Calculated properties

We ran LAK on Li₅Mg₃ (space group No. 65) (remark: doubtful: the cell and its end members may not have kept one structure) and found that its ΔE_mix vs. P63/mmc Mg and P63/mmc Li is -27.03 meV per atom.